First-principles data

crystal  symmetry  system  method  remark  cell spin magnetic moment [μB]  maximum local spin moment [μB]
ordered Cd0.8Zn0.2Se0.2Te0.8  I-4m2  neutral Te-on-Cd antisite (Te_Cd) (next to 2 Se and 2 Te), 30-atom simulation cell  DFT-LDA  doubtful: the moment doesn't fit the electron count, so bands are partly filled on this k-mesh  1.747  0.884
ZnNiGaO4  Imma  Au dopant on a Zn site (Au_Zn), 1 out of 4  HSE06 hybrid DFT  -  3  1.322
CsFeGaF6  P312  neutral interstitial Ga (Ga_i), 27-atom simulation cell  optPBE-vdW  -  11  3.552
ordered In0.25Al0.75P0.5As0.5  Amm2  neutral vacancy on the As sublattice (V_As) (next to 4 Al), 32-atom simulation cell  MVS  -  1.014  0.081
ordered Cd0.8Zn0.2Se0.4Te0.6  Imm2  neutral vacancy on the Cd sublattice (V_Cd) (site 4 of 4), 30-atom simulation cell  N12  doubtful: the moment doesn't fit the electron count, so bands are partly filled on this k-mesh  0.743  0.115
Sc3In2AlN6  Amm2  Pb dopant on an In site (Pb_In) (site 2 of 2), x_Pb = 25%  r2SCAN meta-GGA  doubtful  0.333  0.063
Al6PAs3Sb2  P3m1  neutral vacancy on the Al sublattice (V_Al) (site 6 of 6), 48-atom simulation cell  DFT-LDA  doubtful  0.104  0.009
RbAlC2O6  R-3  neutral vacancy on the Al sublattice (V_Al), 40-atom simulation cell  r2SCAN meta-GGA  -  3  0.224
titanite-type CaGe2O5  C2/c  Re dopant on a Ca site (Re_Ca), x_Re = 16.7%  DFT (PBEsol)  doubtful: the moment doesn't fit the electron count, so bands are partly filled on this k-mesh  3.222  1.837
MgMnBi2S4Br2  C2/m  neutral Br-on-S antisite (Br_S) (3-fold site), 30-atom simulation cell  r²SCAN+rVV10  not the ground state  14  4.465
M-yttrium tantalate  C2/c  Sr dopant on an Y site (Sr_Y), 1 out of 4  r2SCAN meta-GGA  -  0.995  0.130
stannite Cu2CdGeTe4  -  Lu dopant on a Cd site (Lu_Cd), 1 out of 4  DFT (PBEsol)  doubtful  0.334  0.037